Simulation summary

* TaFe4Ag (F-43m): r2SCAN density of states at the Fermi energy 1.17 per eV per atom
* SrMg3Ir (Pm-3m): r2SCAN density of states at the Fermi energy 0.46 per eV per atom
* Zr2MoNi (P4/mmm): r2SCAN density of states at the Fermi energy 0.82 per eV per atom
* Mg4Pt15In (P4/mmm): r2SCAN density of states at the Fermi energy 0.89 per eV per atom
* melilite-type Eu2P3N7: r2SCAN density of states at the Fermi energy 0.14 per eV per atom
* ScAu2Zn2 (P21/m): r2SCAN density of states at the Fermi energy 0.31 per eV per atom
* VMnAs (Pnma): r2SCAN density of states at the Fermi energy 0.34 per eV per atom
* MnAu3Ga (Cmcm): r2SCAN density of states at the Fermi energy 0.23 per eV per atom
* ThAsTe (P4/nmm): r2SCAN+rVV10 density of states at the Fermi energy 0.21 per eV per atom
* Ag2ScTi2S6 (P-31m): r2SCAN density of states at the Fermi energy 0.45 per eV per atom
* Ca2PdGa3 (P63/mmc): r2SCAN density of states at the Fermi energy 0.39 per eV per atom
* Cu5GaP (P4/mmm): r2SCAN density of states at the Fermi energy 0.29 per eV per atom
* Mg3Ag2Zn9 (Immm): r2SCAN density of states at the Fermi energy 0.29 per eV per atom
* CaCr4S8 (R-3m): r2SCAN density of states at the Fermi energy 0.45 per eV per atom
* SrCa2GeN (P4/mmm): r2SCAN density of states at the Fermi energy 0.59 per eV per atom
* SrYPt10 (Pmmm): r2SCAN density of states at the Fermi energy 0.65 per eV per atom
* Lu2NiSn6 (Cmmm): r2SCAN density of states at the Fermi energy 0.31 per eV per atom
* PaPo2 (Immm): r2SCAN+rVV10 density of states at the Fermi energy 0.51 per eV per atom
* Cu2MnGe (P4/mmm): r2SCAN density of states at the Fermi energy 0.28 per eV per atom
* Ca2RuIrGe2 (Ibam): r2SCAN density of states at the Fermi energy 0.54 per eV per atom
* Mg7Zn (I4/mmm): r2SCAN density of states at the Fermi energy 0.38 per eV per atom
* La2Rh4Sn3Bi (P-4m2): r2SCAN density of states at the Fermi energy 0.60 per eV per atom
* TiV2Au (P42/mmc): r2SCAN density of states at the Fermi energy 0.93 per eV per atom
* CaRu2C2 (Fddd): r2SCAN density of states at the Fermi energy 0.16 per eV per atom
* In2Ga (C2/m): r2SCAN density of states at the Fermi energy 0.38 per eV per atom
* Nb6AuIn (Pm-3): r2SCAN density of states at the Fermi energy 1.50 per eV per atom
* Mg8Rh2Ag (Cmmm): r2SCAN density of states at the Fermi energy 0.45 per eV per atom
* Ba2Pt4GaGe3 (P-4m2): r2SCAN density of states at the Fermi energy 0.58 per eV per atom
* hollandite-type KIr4O8 (I4/m): r2SCAN density of states at the Fermi energy 0.31 per eV per atom
* CuAl6Si2 (P-62m): r2SCAN density of states at the Fermi energy 0.34 per eV per atom
* Sc2Zn3Al (Fmmm): r2SCAN density of states at the Fermi energy 0.53 per eV per atom
* Ti2GaC MAX phase: r2SCAN density of states at the Fermi energy 0.31 per eV per atom